DFT results

tetragonal Nd2O2Te (101) on a cubic Ge (111) substrate
functional: r²SCAN+rVV10 with HSE06 band edges
remark: 4f levels left out
valence-band edge of Nd2O2Te above that of Ge: 0.00264 eV
conduction-band edge of Nd2O2Te above that of Ge: 1.50 eV

cubic K2O (110) on a cubic Na2S (110) substrate, coincidence cell 3
functional: r²SCAN+rVV10 with HSE06 band edges
valence-band edge of K2O above that of Na2S: 0.0983 eV
conduction-band edge of K2O above that of Na2S: -0.272 eV